First-principles data

[SevenNet-l3i5 (machine-learned potential)] Cu2AlB2 (Cmmm): shear modulus (Hill average) = 27.95 GPa, Young's modulus (Hill average) = 79.55 GPa, Poisson's ratio (Hill average) = 0.423, longitudinal speed of sound in a polycrystal = 6.115 km/s, transverse speed of sound in a polycrystal = 2.233 km/s, elastic Debye temperature = 345.8 K